First-principles data

| crystal | functional | remark | result |
|---|---|---|---|
| RuAl(110)/NaF(110) interface | r2SCAN+rVV10 with HSE06 band edges | - | Schottky barrier height for electrons 3.07 eV |
| hexagonal AuSn(10-11)/orthorhombic Ag2GeS3(100) contact | r2SCAN+rVV10 with HSE06 band edges | this method failed a lab check: a barrier's change between two metals on one substrate | Schottky barrier height for electrons 0.355 eV; Schottky barrier height for holes 1.27 eV |
| orthorhombic IrSi(101)/tetragonal AlInAs2(001) [zincblende (100)] contact | r2SCAN+rVV10 with HSE06 band edges | this method failed a lab check: a barrier's change between two metals on one substrate | Schottky barrier height for electrons 0.509 eV; Schottky barrier height for holes 0.889 eV |
| CsCl-type ErMg(110)/half-Heusler ZrCoBi(110) contact | r2SCAN+rVV10 with HSE06 band edges | this method failed a lab check: a barrier's change between two metals on one substrate; 4f levels left out | Schottky barrier height for electrons 0.531 eV; Schottky barrier height for holes 0.764 eV |